Relaxed structures from a DFT study of the gas-phase oxidative addition WCp2 + SiH2Cl2 → W(SiH2Cl)Cp2Cl

They can include metastable forms and fragments. Learned potentials proposed many of the starting structures.

A free molecule (10 C, 2 Cl, 12 H, 1 Si and 1 W atoms, singlet), relaxed in ωB97X-D3(BJ):
26
pbc="F F F"
W 0.071 -0.327 0.054
C 2.381 -0.475 -0.359
H 3.047 -0.913 0.381
C 1.652 -1.201 -1.34
H 1.763 -2.256 -1.577
C 0.843 -0.23 -2.036
H 0.236 -0.432 -2.913
C 1.045 1.06 -1.442
H 0.613 2.009 -1.751
C 2.019 0.892 -0.41
H 2.441 1.69 0.196
C -1.943 0.572 -0.465
H -2.062 1.56 -0.903
C -1.774 -0.674 -1.154
H -1.771 -0.805 -2.233
C -1.701 -1.741 -0.187
H -1.628 -2.808 -0.386
C -1.879 -1.13 1.086
H -1.824 -1.643 2.043
C -2.026 0.269 0.927
H -2.212 0.989 1.72
Cl 0.924 -1.526 2.02
Si 0.433 1.305 1.915
H 1.828 1.453 2.397
H -0.395 1.102 3.13
Cl -0.08 3.259 1.289

The reactants' complex (10 C, 2 Cl, 12 H, 1 Si and 1 W atoms, triplet), relaxed in ωB97X-D3(BJ):
26
pbc="F F F"
W -0.025 -0.122 -0.124
C -1.506 -1.34 1.189
H -1.157 -1.853 2.082
C -1.964 0.015 1.136
H -2.13 0.663 1.991
C -2.306 0.314 -0.221
H -2.667 1.274 -0.584
C -2.026 -0.836 -1.004
H -2.163 -0.924 -2.081
C -1.531 -1.86 -0.131
H -1.229 -2.863 -0.429
C 1.421 0.94 -1.6
H 1.166 1.915 -2.012
C 1.065 -0.324 -2.137
H 0.511 -0.494 -3.059
C 1.565 -1.339 -1.256
H 1.457 -2.414 -1.392
C 2.227 -0.698 -0.177
H 2.691 -1.183 0.679
C 2.121 0.715 -0.373
H 2.588 1.479 0.241
Cl -0.476 3.066 0.112
Si 0.345 1.627 1.686
H 1.593 2.392 1.87
H -0.658 2.014 2.697
Cl 1.09 -0.163 2.9
